1. AgAl(AsO4)F (Pnna), (100) surface: r2SCAN+rVV10 surface energy 1.0 J m-2
2. CuGaSi2N4 (Pc): r2SCAN+rVV10 formation energy -0.9 eV per atom
3. Mo2O5F2 (No. 8): r2SCAN+rVV10 bulk modulus 60 GPa
4. CaLa3Rh4O14 (No. 166): DFT (r2SCAN) density ρ 6.48 g/cm³, signed distance to the hull of all other phases (positive above) 19 meV/atom, E_coh per atom 5.54 eV per atom, DOS at E_F 0.25 per eV per atom
5. NaThAgAs2 (P-3m1): HSEsol calculated E_g 1.4 eV
6. LaAlO3 (I4/mcm): an optimally tuned hybrid with spin-orbit coupling calculated E_g 5.7 eV; vs measured: LaAlO3 (perovskite): band gap = 5.6 eV (d-state bandgap)
7. NaIn3S5 (No. 55): r2SCAN, of the electrons alone, at long wavelengths linear birefringence 0.066, refractive index 2.574
8. TmTh2Pt2AgSn3 (No. 156), temperature: 300, carriers: holes, doping: 19: strained cells' stresses (r2SCAN+rVV10) P-wave modulus M as provided to AMSET 166 GPa
9. Sr4O3 (No. 166): r2SCAN+rVV10 volume 21 A^3/atom
10. Nb4VC5 (No. 87): DFT (r2SCAN) formation energy -0.6 eV per atom
11. SrZnOTe (No. 186): DFT (r2SCAN) volume 23 A^3/atom
12. Sc2NbC2Se (No. 164): DFT (r2SCAN) net magnetic moment μ 0.0 Bohr magnetons per atom
13. Zr13Re2 (I4/m): DFT (r2SCAN) volume 22 A^3/atom
14. Tl2Hg5Te8 (I-4m2): r2SCAN+rVV10 formation energy -0.2 eV per atom
15. RaGeO3 (No. 194): hybrid DFT (HSE06) calculated smallest direct gap 5.17 eV
16. Mg3SbAs (No. 156), temperature: 600, bands: hse06, carriers: electrons, doping: 19: perturbation theory (r2SCAN) high-frequency dielectric constant ε_∞ used in the AMSET calculation 10.2